Simulation summary

compound & space group & system & method & remark & result \\
\hline
TiV2Ir & No. 131 & neutral vanadium-on-Ir antisite, 32 atoms per supercell & LDA & - & average DOS within approximately ±0.4 eV of the Fermi level 0.933 states/eV per atom \\
La2Cu2GeSn & No. 187 & neutral Ge-on-Sn antisite (GeSn), 24 atoms per supercell & r²SCAN & - & average DOS within approximately ±0.4 eV of the Fermi level 0.399 states/eV per atom \\
BaLuAgS3 & No. 63 & - & PBEsol & - & hole effective mass (harmonic mean over directions) 0.519 m_0; median optical transition energy 5.157 eV \\
RuNi2Cu2 & No. 166 & (0001)-oriented surface, 10.2 Å thin film & r²SCAN & - & surface energy per unit area 1.55 J/m2 \\
TiSi2C3 & No. 156 & (11-20)-oriented surface, 7.8 Å thin film & HSE06 & doubtful: it includes the strain energy of another functional's geometry & surface energy per unit area 2.39 J/m2 \\
CdSe & Fm-3m & S substituting for Se, 1 in 27 & mBEEF & - & calculated HOMO-LUMO energy gap ΔEHL 0.051 eV \\
Zr2Si & No. 139 & (100)-oriented surface, 9.7 Å thin film & HSE06 & doubtful: it includes the strain energy of another functional's geometry & surface energy per unit area 1.99 J/m2 \\
Ti2VS3 & No. 182 & - & PBEsol & - & formation energy per atom -1.41 eV atom⁻¹ \\
Y4SnSiS2 & I-4m2 & - & HISS & - & calculated band gap Eg 0.00 eV \\
TlCrOsO6 & No. 149 & (11-20)-oriented surface, 7.6 Å thin film & EV93 & - & net spin moment 0.11 μ_B/atom \\
CoNi & No. 62 & (100)-oriented surface, 8.5 Å thin film & r2SCAN+rVV10 & - & net spin moment 1.32 μ_B/atom \\
Zr2Sn & P63/mmc & (10-10) surface, 8.7 Å film & HISS & - & calculated band gap Eg 0.00 eV \\
K2AgAuS2 & No. 12 & (010)-oriented surface, 6.3 Å thin film & PET-MAD-S 1.6 (machine-learned potential) & - & surface energy per unit area 0.20 J/m2 \\
FrNa2Cu3P2 & R-3m & Rb substituting for Fr, 1 in 4 & DSH & - & calculated widest gap in the density of states around EF 1.730 eV; calculated HOMO-LUMO energy gap ΔEHL 1.730 eV \\
Hf3Ti2S4Se6 & - & neutral Hf-on-Ti antisite (HfTi) (next to 4 S and 2 Se) in a sheet, relative to the pure elements, supercell of 30 atoms & MACE-MPA-0 (machine-learned potential) & - & defect formation enthalpy ΔHf -0.86 eV \\
Hf7CrZn4N4 & Cm & - & MACE-MPA-0 (machine-learned potential) & - & vt (polycrystal) 2.471 km/s; elastic-constant Debye temperature TD 331.0 K \\
Ir3InAl2 & No. 123 & - & r²SCAN & - & average DOS within approximately ±0.2 eV of the Fermi level 0.275 states/eV per atom \\
MgYCu4 & No. 216 & neutral Cu-on-Y antisite (CuY), 24 atoms per supercell & optB88-vdW & - & average DOS within approximately ±0.4 eV of the Fermi level 0.468 states/eV per atom \\
In2Al2BAs5 & No. 160 & neutral In vacancy (VIn) (site 2 of 2), 40 atoms per supercell & PBEsol & - & calculated HOMO-LUMO energy gap ΔEHL 0.000 eV \\
Ti4PdAu & P4/mmm & - & HISS & - & calculated band gap Eg 0.00 eV \\
BeZn2SeTe2 & No. 156 & - & BEEF-vdW & doubtful: it includes the strain energy of another functional's geometry & formation energy per atom -0.49 eV atom⁻¹ \\
Mo4CrW3Mn4Al4 & P-43m & - & PBEsol & not the ground state & volume 13.8 Å3/atom \\
MnCr2Co6Ge3 & No. 12 & - & N12 & - & calculated band gap Eg 0.00 eV \\
Au2GeSb & No. 166 & (11-20)-oriented surface, 4.0 Å thin film & r²SCAN & - & average nearest-neighbor distance 2.563 angstrom; geometric slab thickness excluding atomic radii 2.158 angstrom; shortest interatomic distance d_min 2.516 angstrom \\
Ca3Ir4Sn4 & No. 121 & Cd-for-Sn substitution (CdSn), sublattice concentration 1/12 & r²SCAN & - & energy of substitution 1.30 eV \\
In3Ga2Te5 & No. 139 & (100)-oriented surface, 8.6 Å thin film & HSE06 & doubtful: it includes the strain energy of another functional's geometry & surface energy per unit area 0.20 J/m2 \\
PdSe6Cl2 & No. 14 & P-for-Se substitution (PSe) (site 1 of 3), sublattice concentration 1/24 & r2SCAN+rVV10 & - & lattice parameter a 4.262 angstrom; b lattice parameter 8.489 angstrom; cell length c 13.00 angstrom; ⟨d⟩ from the doped site to its 2 NNs 2.275 angstrom; change in cell volume per atom -0.465 % \\
Rb2KTcO4 & No. 82 & (100)-oriented surface, 12.7 Å thin film & SCAN+rVV10 & - & valence band maximum below the vacuum level 2.94 eV \\
Mn3NiSe6 & No. 148 & - & PBEsol & - & calculated band gap Eg 0.00 eV \\
AuAlS2 & No. 12 & - & r²SCAN & - & volume 19.4 Å3/atom \\
CaZn2Sb2 & Amm2 & (110) surface, 12.2 Å film & r²SCAN & doubtful: it includes the strain energy of another functional's geometry & surface energy per unit area 0.72 J/m2 \\
KNaS & No. 62 & Br-for-S substitution (BrS), sublattice concentration 1/8 & PBEsol & - & energy of substitution 0.84 eV \\